Calculated properties

## Y2MgGeO6 in P21/c
HSEsol results
calculated Eg^dir: 6.96 eV
ρ: 5.78 g/cm³
energy above the convex hull of competing phases: -11 meV atom⁻¹

## hexagonal Ca3SbN in P63/mmc
HSE06 results
calculated Eg^dir: 1.55 eV
calculated Eg^SOC: 1.43 eV

## rhombohedral MgIn10Se10S6 in R-3m
HSE06 results
calculated Eg^dir: 0.99 eV

## orthorhombic SrBe4O5 in Pnna
HSE06 results
calculated Eg^dir: 6.32 eV

## cubic CsGaBr3 in Fm-3m
HSE06+D3 results
calculated Eg^dir: 2.25 eV
calculated Eg^SOC: 1.39 eV
ρ: 4.54 g/cm³
energy above the convex hull of competing phases: 86 meV atom⁻¹

## monoclinic K7Na8MoC16 in Pm
HSE06 results
calculated Eg^dir: 1.67 eV

## orthorhombic CsAs2S3 in Imm2
HSE06 results
calculated Eg^dir: 2.73 eV

## triclinic GdSn3V7WO28 in P1
HSE06 results
calculated Eg^dir: 4.18 eV

## trigonal B4As3S4 in P-3
r2SCAN+rVV10 results
calculated Eg^dir: 1.02 eV

## monoclinic Mn7Ge3O20 in Cm
HSE06 results
calculated Eg^dir: 3.40 eV

## monoclinic NaAgAu2Hf2O6 in C2/m
HSE06 results
calculated Eg^dir: 3.01 eV
calculated Eg^SOC: 2.91 eV

## PbHf2GeO8 in I-42m
HSE06 results
calculated Eg^dir: 2.77 eV
calculated Eg^SOC: 2.67 eV

## Ta2Fe3AlSb in Pnma
r2SCAN results
calculated Eg^dir: 0.54 eV

## trigonal Sr2SnSe3 in P-3m1
r2SCAN results
calculated Eg^dir: 1.68 eV
calculated Eg^SOC: 1.62 eV

## rhombohedral Mo2B9P13 in R3m
r2SCAN results
calculated Eg^dir: 0.72 eV

## orthorhombic MgAlAsTe in Pca21
HSE06 results
calculated Eg^dir: 2.82 eV
calculated Eg^SOC: 2.64 eV
ρ: 3.81 g/cm³
energy above the convex hull of competing phases: 68 meV atom⁻¹